We ran DFT (r2SCAN) on LaNbO4 (lanthanum niobate) in #36 and found that its optical dielectric constant is 5.01, its index of refraction is 2.24, its n_max − n_min is 0.094, its below-bandgap Fresnel reflectance is 0.146, its optical polarizability is 11.2 Å³ per formula unit and its maximum polar LO phonon wavenumber is 838 1/cm. In the lab, LaNbO4 (C2/c) shows a refractive index of 2.2 (at 589 nm, greatest principal value).
We ran hybrid DFT (HSE06) on Sr2As6O11 in #1 and found that its optical dielectric constant is 3.54, its index of refraction is 1.88, its n_max − n_min is 0.170, its below-bandgap Fresnel reflectance is 0.094 and its optical polarizability is 32.9 Å³ per formula unit.
When Na2TeO3 (disodium tellurite) in #14 is calculated with hybrid DFT (HSE06), the optical dielectric constant is 3.18, the index of refraction is 1.78, the n_max − n_min is 0.114, the below-bandgap Fresnel reflectance is 0.079 and the optical polarizability is 8.67 Å³ per formula unit.
We ran r²SCAN and r²SCAN+rVV10 on RuBi4I2 in #87 and found that its optical dielectric constant is 11.4, its ε_ion is 7.83, its index of refraction is 3.38, its n_max − n_min is 0.008, its below-bandgap Fresnel reflectance is 0.296 and its optical polarizability is 44.5 Å³ per formula unit.
We ran DFT (r2SCAN) on K4Zr5O12 in #164 (remark: has imaginary modes) and found that its optical dielectric constant is 3.83, its index of refraction is 1.96, its n_max − n_min is 0.032, its below-bandgap Fresnel reflectance is 0.105, its optical polarizability is 35.7 Å³ per formula unit and its maximum polar LO phonon wavenumber is 848 1/cm.
We ran hybrid DFT (HSE06) on SrSn4(PO4)6 in #148 and found that its optical dielectric constant is 2.68, its index of refraction is 1.64, its n_max − n_min is 0.013, its below-bandgap Fresnel reflectance is 0.058 and its optical polarizability is 40.0 Å³ per formula unit.
When γ-Ti3O5 in C2/c is calculated with hybrid DFT (HSE06), the optical dielectric constant is 7.24, the index of refraction is 2.69, the n_max − n_min is 0.576, the below-bandgap Fresnel reflectance is 0.210 and the optical polarizability is 14.1 Å³ per formula unit. Experimentally, Ti3O5 (C2/m) has a refractive index of 2.32 (at 589 nm, greatest principal value).
We ran hybrid DFT (HSE06) on La2Ti3O9 in #12 and found that its optical dielectric constant is 5.23, its index of refraction is 2.29, its n_max − n_min is 0.011, its below-bandgap Fresnel reflectance is 0.153 and its optical polarizability is 24.4 Å³ per formula unit.